Simulation summary

K<sub>2</sub>NaInBr<sub>4</sub> (P2/m, No. 10), neutral oxygen at an interstitial site, 32-atom cell / HSE06 hybrid DFT / computed maximum gap around the Fermi energy 2.948 eV / computed highest occupied to lowest unoccupied eigenvalue gap 2.948 eV
WAlO4 (Cmmm), In substituting for W, 1 in 4 / r2SCAN meta-GGA (remark: doubtful: a missing or small moment may come from starting with too little spin, or none) / substitution energy E<sub>sub</sub> 1.87 eV
ordered In<sub>0.5</sub>Ga<sub>0.5</sub>P<sub>0.25</sub>As<sub>0.75</sub> (C2, No. 5), neutral arsenic monovacancy (site 1 of 2), 32-atom cell / DFT-LDA / computed maximum gap around the Fermi energy 0.506 eV / computed highest occupied to lowest unoccupied eigenvalue gap 0.000 eV
BaPt2Cd4 (P42/mnm), Li substituting for Cd, 1 in 16 / DFT (PBEsol) / DOS within ~0.4 eV of E<sub>F</sub> 0.372 states/eV per atom
BeCN<sub>2</sub> (I-4m2, No. 119), (100) surface plane, 11.8 Å film / DFT (PBEsol) / CBM depth below vacuum 2.38 eV
TaVPt<sub>2</sub> (C2/m, No. 12) / rVV10 (remark: doubtful: it includes the strain energy of another functional's geometry) / ΔH<sub>f</sub> -0.52 eV per atom
Nb3Ir (Pm-3n), Lu substituting for Nb, 1 in 24 / r2SCAN+SOC (remark: doubtful) / substitution energy E<sub>sub</sub> 0.68 eV
Zn<sub>2</sub>InSb<sub>2</sub> (P-3m1, No. 164), (10-11) surface plane, 13.4 Å film / DFT (PBEsol) / surface formation energy 0.37 J m⁻²
LaRhGe (I4<sub>1</sub>md, No. 109), (110) surface plane, 4.6 Å film / HISS+SOC (remark: doubtful: it includes the strain energy of another functional's geometry) / surface formation energy 1.11 J m⁻²
Fe<sub>5</sub>Si (P-3m1, No. 164), substitutional aluminum on the silicon site, 1 in 6 / GAM / DOS within ~0.4 eV of E<sub>F</sub> 0.683 states/eV per atom / near-E<sub>F</sub> spin polarization -39.82 % / cell spin magnetic moment 71.71 Bohr magnetons / maximum local spin moment 2.585 Bohr magnetons
Ti<sub>2</sub>Pt<sub>3</sub>Cu<sub>3</sub> (R32, No. 155), (10-10) surface plane, 10.1 Å film / HSE12s / vacuum work function 4.34 eV
BaGa<sub>4</sub> (I4/mmm, No. 139), substitutional germanium on the gallium site (4-fold site), 1 in 20 / r2SCAN meta-GGA / DOS within ~0.4 eV of E<sub>F</sub> 0.248 states/eV per atom